harmonic transition-state theory on r2SCAN+rVV10//rev-vdW-DF2 run on SiI* → I* + Si* on the Si-terminated (10-12) surface of NbSi2 (remark: the same calculation in rev-vdW-DF2 missed its lab check on barriers; the saddle is mainly another motion than the bond's breaking) finished: log10(k_rev/s⁻¹) at 300 °C, per site at unit coverages = 5.6
harmonic transition-state theory on RPBE//rev-vdW-DF2 run on the reaction Ti(N(CH3)2)3(Cp)* → Ti(N(CH3)2)2(Cp)* + N(CH3)2* on Si-terminated C54-TiSi2(111) finished: log10(k_rev/s⁻¹) at 300 °C, per site at unit coverages = 7.1, log₁₀ of the surface reaction probability per collision from the gas phase at 300 °C = -18.1
harmonic transition-state theory on optB88-vdW//rev-vdW-DF2 run on the reaction MoO2* → MoO* + O* on Mo(321) precovered with 16.2 Si per nm², 1.11 nm² cell (remark: the same calculation in rev-vdW-DF2 missed its lab check on clean surfaces' barriers; the barrier may be far too high, as the path may not begin at the reactant's lowest pose; the saddle has no imaginary mode on a rigid slab) finished: log10(k_rev/s⁻¹) at 300 °C, per site at unit coverages = -0.3
harmonic transition-state theory on rev-vdW-DF2 run on splitting of molecularly adsorbed O2 into 2 O adatoms on the Si-terminated (112) facet of tetragonal-phase WSi2 (remark: this method missed its lab check on barriers; the surface itself rearranges; it probably has a faster way to split; no saddle, as the path falls straight to the products; a reactant or product has no intact minimum) finished: log10(k_rev/s⁻¹) at 300 °C, per site at unit coverages = -19.7
harmonic transition-state theory on r2SCAN+rVV10//rev-vdW-DF2 run on dissociation of SiH2Br2* into SiHBr2* and H* on Si-terminated hexagonal MoSi2(10-11) (remark: the same calculation in rev-vdW-DF2 missed its lab check on barriers; the surface itself rearranges; the saddle is mainly another motion than the bond's breaking; further bonds break past the saddle) finished: log10(k_rev/s⁻¹) at 300 °C, per site at unit coverages = 1.2
harmonic transition-state theory on RPBE//rev-vdW-DF2 run on loss of one I atom from adsorbed AlHI2 to the Cu(111) surface, leaving AlHI* and I* (remark: an adsorbate has partly split) finished: log10(k_rev/s⁻¹) at 300 °C, per site at unit coverages = 11.8
harmonic transition-state theory on r2SCAN+rVV10//rev-vdW-DF2 run on the reaction Al(CH3)2Cl* → Al(CH3)Cl* + CH3* on Ni(111) (remark: the same calculation in rev-vdW-DF2 missed its lab check on barriers; it probably has a faster way to split) finished: log10(k_rev/s⁻¹) at 300 °C, per site at unit coverages = 9.2, log₁₀ of the surface reaction probability per collision from the gas phase at 300 °C = 0.0
harmonic transition-state theory on rev-vdW-DF2 run on surface reaction SiH4* → SiH3* + H* over Ru(0001) in the presence of 2.5 adsorbed acac groups per nm², 1.59 nm² cell, acac: acetylacetonate (remark: this method missed its lab check on clean surfaces' barriers; may be too fast, as any rise to the separated fragments isn't counted) finished: log10(k_rev/s⁻¹) at 300 °C, per site at unit coverages = 7.5
harmonic transition-state theory on optB88-vdW//rev-vdW-DF2 run on scission of surface-bound CNH into surface-bound NH and a carbon adatom on the Si termination of NiSi2(111) (remark: the same calculation in rev-vdW-DF2 missed its lab check on barriers; the surface itself rearranges; a lower minimum than the products' lies just after the saddle) finished: log10(k_rev/s⁻¹) at 300 °C, per site at unit coverages = 6.1
harmonic transition-state theory on optB88-vdW//rev-vdW-DF2 run on the reaction Pt(cyclo[CH2CH2CHCHCH2CHCHCH])(CH3)2* → Pt(CH3)2* + cyclo[CH2CH2CHCHCH2CHCHCH]* on Si-terminated PtSi(011) (axes b < a < c) (remark: the same calculation in rev-vdW-DF2 missed its lab check on barriers; a pose with a barely broken bond is lower; the surface itself rearranges; the saddle is mainly another motion than the bond's breaking) finished: log10(k_rev/s⁻¹) at 300 °C, per site at unit coverages = -2.7
harmonic transition-state theory on rev-vdW-DF2 run on formation of Al(N(CH3)2)3F* and IrF5* from Al(N(CH3)2)3* and IrF6* on the Al/Ir termination of IrAl(110) (remark: this method missed its lab check on barriers; only an estimate, as no saddle converged) finished: log10(k_rev/s⁻¹) at 300 °C, per site at unit coverages = -7.4
harmonic transition-state theory on r2SCAN+rVV10//rev-vdW-DF2 run on Al(CH3)2Cl* + CuCl* → Al(CH3)2Cl2* + Cu* on θ-CuAl2(001) (Al termination) (remark: the same calculation in rev-vdW-DF2 missed its lab check on barriers; the surface itself rearranges; further bonds break past the saddle) finished: log10(k_rev/s⁻¹) at 300 °C, per site at unit coverages = 7.3
harmonic transition-state theory on r2SCAN+rVV10//rev-vdW-DF2 run on the reaction CH3CH(CH3)O* + N2H4* → CH3CH(CH3)OH* + NH2NH* on N/Ti-terminated TiN(100) (remark: the same calculation in rev-vdW-DF2 missed its lab check on barriers) finished: log10(k_rev/s⁻¹) at 300 °C, per site at unit coverages = 13.1
harmonic transition-state theory on r2SCAN+rVV10//rev-vdW-DF2 run on reaction Sc(CH3NC(CH3)NCH2)* → Sc* + CH3NC(CH3)NCH2* on Al/Sc-terminated Al3Sc(111) precovered with 12.1 N per nm², 1.16 nm² cell (remark: the same calculation in rev-vdW-DF2 missed its lab check on clean surfaces' barriers; the surface itself rearranges; the layer rearranges into a higher form than its reference, and a lower one may exist; the layer has a lower arrangement that the search missed; counts from the reactant's rearranged layer; the top may be too high, as its layer is in a higher form than the reactant's; may include a further rebuilding of the surface; only an estimate, as no saddle converged) finished: log10(k_rev/s⁻¹) at 300 °C, per site at unit coverages = -5.2
harmonic transition-state theory on r2SCAN+rVV10//rev-vdW-DF2 run on reaction Al(CH3)3* → Al(CH3)2* + CH3* on Al/Ni-terminated NiAl(110) precovered with 8.5 CO per nm², 0.94 nm² cell (remark: the same calculation in rev-vdW-DF2 missed its lab check on clean surfaces' barriers; the barrier may be far too high, as the top wasn't joined to the reactant; no saddle, as the path falls straight to the products) finished: log10(k_rev/s⁻¹) at 300 °C, per site at unit coverages = 8.7
harmonic transition-state theory on r2SCAN+rVV10//rev-vdW-DF2 run on AlFI* → AlI* + F* on the Al-terminated Al3Ta(110) surface (remark: the same calculation in rev-vdW-DF2 missed its lab check on barriers; the surface itself rearranges) finished: log10(k_rev/s⁻¹) at 300 °C, per site at unit coverages = 13.0